Simulation summary

formula & case & functional & remark & result \\
\hline
La-doped Σ3 (111)[1-10] symmetric tilt grain boundary in bcc Mo & one solute atom per 0.69 nm² & DFT (PBEsol) & only its sign in r2SCAN was checked against measurements & Rice-Wang change in work of separation per solute atom, solute left in its as-cleaved position (negative if embrittling) -1.06 eV \\
Br segregated at the Σ3 (111)[1-10] symmetric tilt grain boundary in fcc Cu & one solute atom per 0.66 nm² & r2SCAN meta-GGA & only its sign was checked against measurements & Rice-Wang change in work of separation per solute atom, solute left in its as-cleaved position (negative if embrittling) -3.55 eV; W$_{sep}$(segregated) − W$_{sep}$(clean), as-cleaved solute position -0.86 J/m2 \\
Co on the Si sublattice at the Σ5 (210)[001] symmetric tilt GB of NiSi$_2$ with the fluorite structure & one solute atom per 1.30 nm² & RPBE & not checked against measurements; the fracture surfaces are metastable; the cut leaves faces that lie above the crystal's plain ones & Rice-Wang change in work of separation per solute atom, solute left in its as-cleaved position (negative if embrittling) 0.83 eV \\
W substituting for Al at the coincidence interface of RuAl(110) with Ta-terminated WC-type TaN(0001) & one solute atom per 1.51 nm², matched at 6:10 surface cells, rotated by 24.7°, TaN strained by 1.6% and -0.5% & DFT (PBEsol) & the same calculation in r2SCAN missed its lab check; an idealized interface, with no sites tried inside the TaN; the conductor would break within itself first & Rice-Wang change in work of separation per solute atom, solute on the RuAl fracture surface (negative if embrittling) -0.23 eV \\
Ta occupying an interfacial Si site in the coincidence-matched Si-terminated CoSi$_2$(111)/N-terminated WC-type TaN(0001) heterostructure & one solute atom per 0.86 nm², matched at 7:12 surface cells, rotated by 10.9°, TaN strained by -2.2% and -2.2% & r2SCAN meta-GGA & this method missed its lab check; an idealized interface, with no sites tried inside the TaN; a lower structure may exist; the clean interface may be only metastable; the conductor would break within itself first; the fracture surfaces are metastable & Rice-Wang change in work of separation per solute atom, solute on the TaN fracture surface (negative if embrittling) -0.14 eV; solute effect on work of separation, ΔW$_{sep}$ per unit area, solute on the TaN cleavage surface -0.03 J/m2 \\
Mn substituting for Ni at the (111) twin boundary in MnP-type NiSi & one solute atom per 1.14 nm² & r2SCAN meta-GGA & not checked against measurements; the cut leaves faces that lie above the crystal's plain ones & Rice-Wang ΔW$_{sep}$ per solute, most favorable free-surface site on either side of the fracture (< 0 embrittling) -0.02 eV; ΔW$_{sep}$ (solute at its lowest-energy fracture-surface site) 0.00 J/m2; E$_{seg}$^FS (substitutional in bulk NiSi → lowest-energy site on either fracture surface, negative = bound) -0.35 eV \\
Mn substituting for Ni at the Σ7 (321)[-111] symmetric tilt grain boundary in CsCl-type NiAl & one solute atom per 0.92 nm² & r2SCAN meta-GGA & not checked against measurements & Rice-Wang change in work of separation per solute atom, solute left in its as-cleaved position (negative if embrittling) 0.15 eV; W$_{sep}$(segregated) − W$_{sep}$(clean), as-cleaved solute position 0.03 J/m2; surface segregation energy from a substitutional site in bulk NiAl, solute left at its as-cleaved site (negative if bound) -0.41 eV \\
Cu substituting for Ti at the Σ3 (112)[1-10] symmetric tilt grain boundary in rock-salt TiN & one solute atom per 0.88 nm² & DFT (PBEsol) & not checked against measurements & Rice-Wang ΔW$_{sep}$ per solute, most favorable free-surface site on either side of the fracture (< 0 embrittling) -0.68 eV \\
H at the Σ13 (510) symmetric tilt grain boundary about [001] in bcc W & one solute atom per 0.77 nm² & RPBE & only its sign in r2SCAN was checked against measurements & Rice-Wang ΔW$_{sep}$ per solute, most favorable free-surface site on either side of the fracture (< 0 embrittling) -0.63 eV \\
P in place of Si at the WSi$_2$(110) (tetragonal) / TaN(0001) (WC-type, Ta-terminated) coincidence interface & one solute atom per 0.71 nm², matched at 4:9 surface cells, rotated by 0.2°, TaN strained by 3.1% and 2.3% & r2SCAN meta-GGA & this method missed its lab check; an idealized interface, with no sites tried inside the TaN; the host has moments that may be an artifact; the conductor would break within itself first & Rice-Wang change in work of separation per solute atom, solute on the WSi$_2$ fracture surface (negative if embrittling) -0.03 eV; solute effect on work of separation, ΔW$_{sep}$ per unit area, solute on the WSi$_2$ cleavage surface -0.01 J/m2 \\
interstitial O at the coincidence interface of C54 TiSi2(001) with Ta-terminated WC-type TaN(0001) & one solute atom per 1.38 nm², matched at 7:19 surface cells, rotated by 4.2°, TaN strained by -1.2% and -1.8%, with a the shortest axis and c the longest & r2SCAN meta-GGA & this method missed its lab check; an idealized interface, with no sites tried inside the TaN; the host has moments that may be an artifact; may depend strongly on the coverage; the conductor would break within itself first & Rice-Wang change in work of separation per solute atom, solute on the TiSi$_2$ fracture surface (negative if embrittling) -0.60 eV; solute effect on work of separation, ΔW$_{sep}$ per unit area, solute on the TiSi$_2$ cleavage surface -0.07 J/m2 \\
Sb segregant at the N-terminated Cu(111)/TiN(111) coincidence interface & one solute atom per 0.66 nm², matched at 4:3 surface cells, rotated by 30°, TiN strained by -2.4% and -2.4% & RPBE & the same calculation in r2SCAN missed its lab check; an idealized interface, with no sites tried inside the TiN & Rice-Wang change in work of separation per solute atom, solute on the TiN fracture surface (negative if embrittling) -1.55 eV \\
Mg segregant at the coincidence interface between Ir(111) and β-Si$_3$N$_4$(0001) & one solute atom per 1.60 nm², matched at 25:3 surface cells, rotated by 30°, Si3N4 strained by 3.2% and 3.2% & r2SCAN meta-GGA & this method missed its lab check; an idealized interface, with no sites tried inside the Si3N4; the fracture surfaces are metastable; includes a transfer of charge that parted faces wouldn't have & Rice-Wang change in work of separation per solute atom, solute on the Si$_3$N$_4$ fracture surface (negative if embrittling) 0.68 eV; solute effect on work of separation, ΔW$_{sep}$ per unit area, solute on the Si$_3$N$_4$ cleavage surface 0.07 J/m2 \\
Mn substituting for Si at the coincidence interface of tetragonal MoSi2(110) with Ti-terminated TiN(111) & one solute atom per 0.71 nm², matched at 4:9 surface cells, rotated by 0.1°, TiN strained by 0.9% and 0.6% & DFT (PBEsol) & the same calculation in r2SCAN missed its lab check; an idealized interface, with no sites tried inside the TiN; the conductor would break within itself first & Rice-Wang change in work of separation per solute atom, solute on the TiN fracture surface (negative if embrittling) 1.35 eV \\
Ti on an Al site at the Σ7 (321)[-111] symmetric tilt grain boundary of CsCl-structured RuAl & one solute atom per 1.00 nm² & DFT (PBEsol) & not checked against measurements & Rice-Wang ΔW$_{sep}$ per solute, most favorable free-surface site on either side of the fracture (< 0 embrittling) -0.09 eV \\
Ti substituting for Co at the B20 CoSi(001)/O-terminated α-quartz SiO$_2$(0001) coincidence interface & one solute atom per 1.54 nm², matched at 8:7 surface cells, rotated by 0°, SiO2 strained by 2.9% and 1.8% & r2SCAN meta-GGA & this method missed its lab check; an idealized interface, with no sites tried inside the SiO2; the partner has distorted; r2SCAN probably overstates its magnetism; the host has moments that may be an artifact; the interface was relaxed in a higher electronic state; the conductor would break within itself first; the fracture surfaces are metastable; the bare oxygen-rich face may have a lower form & Rice-Wang change in work of separation per solute atom, solute on the CoSi fracture surface (negative if embrittling) -0.02 eV; solute effect on work of separation, ΔW$_{sep}$ per unit area, solute on the CoSi cleavage surface 0.00 J/m2 \\